Simulation summary

| formula | symmetry | theory | volume [Å³ per atom] |
|---|---|---|---|
| orthorhombic AuFeB | Cmcm | r2SCAN | 11.4 |